Simulation summary

## AgAlSe2 (P2_13, no. 198)
r2SCAN+rVV10 results
formation enthalpy: -0.66 eV/atom

## Cs2SnCl4 (I4/mmm, no. 139)
r2SCAN+rVV10 results
calculated energy gap: 1.57 eV

## BaPbHf2(BO3)4 (R-3, no. 148)
HSE06 results
calculated band gap with SOC: 5.08 eV

## Ta2Ru4CuGe (P4/mmm, no. 123)
r2SCAN results
total magnetic moment per atom: 0.00 μB per atom

## GaSeCl (P3m1)
r2SCAN+rVV10 results
calculated energy gap: 2.75 eV

## YAgO2 (R-3m, no. 166)
r2SCANh results
static dielectric constant κ: 9.5

## La2CuThO6 (P4/mmm, no. 123)
r2SCAN results
highest magnetic moment on any atom: 0.48 μB
saturation magnetisation μ_0M_s: 0.00 T
min(E_non-FM) − EFM: -42 meV per magnetic atom

## Sr3LaO4 (Pm-3m), (210) surface
r2SCAN results
specific surface energy: 0.81 J m-2

## Cu3HgZn2GaGeTe8 (P-4, no. 81)
HSE06 results
calculated energy gap: 0.46 eV

## Si9As7 (P2/m, no. 10), temperature: 300
Boltzmann equation in PET-MAD, on a structure that the potential relaxed and DFT didn't results
κC/(κP + κC) at 300 K (phonon BTE, ML potential): 0.51 %
relative weight of the four-phonon channel in the scattering of phonons that carry heat, from MLIP-based Boltzmann transport at 300 K: 5.7 %
MFP below which phonons contribute 50% of κ_lat at 300 K (ML potential, BTE): 179.6 nm
300 K lattice thermal conductivity (LTC) along a from the Peierls–Boltzmann equation using a machine-learned potential: 11.04 W m⁻¹ K⁻¹
BTE-calculated LTC along the b axis at 300 K using a machine-learning force field (MLFF): 40.31 W m⁻¹ K⁻¹
c-axis phonon thermal conductivity κph at T = 300 K (Boltzmann transport equation, MLFF): 13.59 W m⁻¹ K⁻¹

## tolbachite (CuCl2)
r2SCAN+rVV10 results
calculated energy gap: 1.14 eV

## CuAuSi3 (Pmma, no. 51), non-spin-polarized
r2SCAN results
average volume per atom: 18.1 A^3/atom

## Na2BaO (I4/mmm, no. 139)
r2SCAN results
total magnetic moment per atom: 0.00 μB per atom

## Li2AuTaTe4 (P-42m, no. 111)
r2SCAN results
average volume per atom: 34.0 A^3/atom

## KNaNbOF5 (Pna21)
DD-r2SCANH with spin-orbit coupling results
calculated energy gap: 9.84 eV

## MgZrO3 (R3c, no. 161)
r2SCAN, Reuss's bound at 300 K results
bulk modulus (Reuss bound) at 300 K calculated with r²SCAN: 155.2 GPa